{"compound": "C2H4 adsorbed on Si(100)-(2×1), with one H on each dimer atom", "system": "coverage 0.85 per nm², reacted: C2H5 (with H from the surface, on Si)", "method": "RPBE-D3//r2SCAN+rVV10", "remark": "not checked against measurements; other products may be lower", "E_ads for reactive adsorption from the gas phase (negative if exothermic) [eV]": -1.45}